Calculated properties

Within r2SCAN, the 4H-SiC/amorphous Ti₀.₈Ga₀.₂O₁.₆₃N₀.₁₈ interface (remark: a learned potential made the glass) is found to have a gate dielectric density of 3.681 g cm⁻³ and a high-frequency dielectric constant of the insulator of 4.851.
Within r2SCAN, amorphous Ti0.8B0.2O1.63N0.18 on monolayer WS2 (remark: a learned potential made the glass; this method failed its lab check) is found to have a gate dielectric density of 2.950 g cm⁻³ and a high-frequency dielectric constant of the insulator of 4.267.
amorphous Ti0.7Zr0.3O2 on InSb was studied in r2SCAN (remark: a learned potential made the glass; this method failed its lab check), where its gate dielectric density equals 3.788 g cm⁻³ and its high-frequency dielectric constant of the insulator equals 4.519.
the GaN/amorphous Ti₀.₈Nd₀.₂O₁.₉ interface was studied in r2SCAN (remark: a learned potential made the glass), where its gate dielectric density equals 4.117 g cm⁻³ and its high-frequency dielectric constant of the insulator equals 4.472.